DFT results

Q: What does r2SCAN+rVV10 give for La<sub>4</sub>N<sub>2</sub>Te<sub>3</sub> in C2/m?
A: The electron mass (along b) is 0.28 m_e, the electron mass (normal to the bc plane) is 0.52 m_e and the electron mass (along c) is 2.2 m_e.

Task: estimate the r2SCAN result for cotunnite HfO2 in Pnma.
Answer: electron mass (along c) 0.63 m_e, electron mass (along a) 0.76 m_e and electron mass (along b) 2.1 m_e

Q: What does r2SCAN give for arsenopyrite-type FeAsSe?
A: The electron mass (at 5° from the normal to the bc plane) is 2.4 m_e, the electron mass (at 5° from c) is 2.9 m_e and the electron mass (along b) is 3.6 m_e.

Q: What does r2SCAN+rVV10 give for Co2VS3 in P21/m?
A: The electron mass (along b) is 2.2 m_e and the electron mass (along [101]) is 10 m_e.

Q: What does r2SCAN+rVV10 give for Ca<sub>2</sub>GaSbSe<sub>5</sub> in Cmc2<sub>1</sub>?
A: The electron mass (along a) is 0.14 m_e, the electron mass (along c) is 0.31 m_e and the electron mass (along b) is 0.59 m_e.

Task: estimate the r2SCAN+U result for Sr<sub>2</sub>TaMoO<sub>6</sub> in P2<sub>1</sub>/c.
Answer: electron mass (along b) 0.47 m_e and electron mass (along a) 0.53 m_e

Q: What does r2SCAN+rVV10 give for C7H6N6O6 in P-1?
A: The electron mass (at 9° from a) is 4.8 m_e and the electron mass (at 14° from c) is 11 m_e.

Task: estimate the r2SCAN result for LiZn<sub>4</sub>As<sub>3</sub> in R-3m.
Answer: electron mass (in the ab plane) 0.22 m_e and electron mass (along c) 0.25 m_e

Q: What does r2SCAN+U give for PbCd<sub>2</sub>Ni<sub>2</sub>O<sub>6</sub> in C2/m?
A: The electron mass (at 9° from [10−1]) is 0.25 m_e and the electron mass (across that direction) is 0.27 m_e.

Q: What does r2SCAN+rVV10 give for orthorhombic C3H7CdNO6 in Pna21?
A: The electron mass (along b) is 14 m_e, the electron mass (along c) is 14 m_e and the electron mass (along a) is 25 m_e.

Q: What does r2SCAN give for BiCuPtS<sub>3</sub> in P2<sub>1</sub>2<sub>1</sub>2<sub>1</sub>?
A: The electron mass (along c) is 0.39 m_e, the electron mass (along b) is 0.47 m_e and the electron mass (along a) is 1.0 m_e.

Q: What does r2SCAN+rVV10 give for TaTe<sub>2</sub>Cl<sub>2</sub> in C2/m?
A: The electron mass (at 3° from [10−1]) is 0.19 m_e, the electron mass (at 16° from [101]) is 1.4 m_e and the electron mass (along b) is 6.7 m_e.